When adsorbed atomic H on clean Ru(0001) (at a coverage of 0.99/nm²) is calculated with r2SCAN on r2SCAN+rVV10 geometries, the work function with the adsorbate present is 5.05 eV.
When intact adsorbed NH3 on Mo(110) slab with a p(2×1) array of O adatoms in threefold-coordinated hollows (½ monolayer) (at a coverage of 0.89/nm²) is calculated with r2SCAN on r2SCAN+rVV10 geometries, the work function with the adsorbate present is 4.30 eV.
When intact adsorbed NH on clean Ir(111) (at a coverage of 0.98/nm²) is calculated with r2SCAN on r2SCAN+rVV10 geometries, the work function with the adsorbate present is 5.20 eV.
When intact adsorbed HNMe2 on clean NiAl(110) (at a coverage of 1.08/nm²) is calculated with r2SCAN on r2SCAN+rVV10 geometries, the work function with the adsorbate present is 3.61 eV.
We ran r2SCAN on r2SCAN+rVV10 geometries on reacted F2 (split into 2 × F (on Al and Ru)) on clean RuAl(110) (at a coverage of 1.00/nm²) (remark: other products may be lower) and found that its work function with the adsorbate present is 5.03 eV.
When reacted Al2Cl6 (split into Al2Cl5 (on Cu) and Cl (on Cu)) on clean Cu(111) (at a coverage of 1.14/nm²) is calculated with r2SCAN on r2SCAN+rVV10 geometries (remark: other products may be lower), the work function with the adsorbate present is 5.23 eV.